DFT results

According to r²SCAN+rVV10, anatase TiO2 with 2 Er for Ti and 1 O vacancy in 12 formula units (lowest arrangement found, stress-free, space group P1) (remark: not checked against measurements) has an effective number of nearest neighbors around Er of 5.8, a maximum Er displacement from the ideal position of 0.23 Å and a maximum O displacement from the ideal position of 0.64 Å.
According to r²SCAN+rVV10, t-ZrO2:Er (P42/nmc) with 6.25% Er on the cation sublattice and 1.56% charge-compensating V_O on the O sublattice (in-plane lattice fixed to the polar phase's (111) plane at +2% biaxial strain, most stable orientation of this phase, one Zr30Er2O63 special quasirandom structure) (remark: the tetragonal cell is distorted, and is tetragonal only on average) has an effective coordination number around Er of 7.6, an average length of bonds to Er of 2.320 Å, an effective coordination number around Zr of 6.4, an average length of bonds to Zr of 2.147 Å, an effective coordination number around O of 3.3 and an average length of bonds to O of 2.157 Å.
At the r²SCAN+rVV10 level, Er-doped polar orthorhombic HfO2 (Pca2₁) with Er on 12.5% of cation sites and charge-compensating vacancies on 3.12% of O sites (zero pressure, one Hf28Er4O62 SQS) shows an effective coordination number around Er of 6.8, an average length of bonds to Er of 2.277 Å, an effective coordination number around Hf of 6.5, an average length of bonds to Hf of 2.124 Å, an effective coordination number around O of 3.4 and an average length of bonds to O of 2.136 Å.
According to r²SCAN+rVV10, polar orthorhombic (Pca21) Hf0.5Zr0.5O2 with Er on 6.25% of the cation sites and compensating vacancies on 1.56% of the O sites ((111) film at 0% biaxial strain, one quasi-random Hf15Zr15Er2O63 cell) has an effective coordination number around Er of 6.4, an average length of bonds to Er of 2.248 Å, an effective coordination number around Hf of 6.7, an average length of bonds to Hf of 2.131 Å, an effective coordination number around Zr of 6.6 and an average length of bonds to Zr of 2.142 Å.